compound; case; functional; remark; result
otherwise H-covered Si(001)-2×1; "band of the bend of SiH bonded to Cl and two Si (the lower in wavenumber of 2 such; one mode per cell) at the reacting site before the step Cl* + H* → HCl(g) (with one atom from each of two neighbouring top atoms that aren't dimerised (SiH-Cl and GeH-H); each site atom also has an outer H), 2.4 nm² cell"; r²SCAN+rVV10; -; "harmonic frequency 653 1/cm; harmonic band position after H → D exchange 485 1/cm"
OH-terminated α-cristobalite SiO2(101) with 4.9 single Si-OH groups per nm²; "band of the bend of OH bonded to Si (mixed with the motion of the slab's own bonds; the higher in wavenumber of 2 such; 2 modes per cell) at the reacting site before the step O-H* + SiMe3Cl → O-SiMe2Cl* + CH4, 1.6 nm² per periodic cell"; rev-vdW-DF2; such values missed their lab check in r2SCAN+rVV10; intensity-weighted mean harmonic frequency 976 1/cm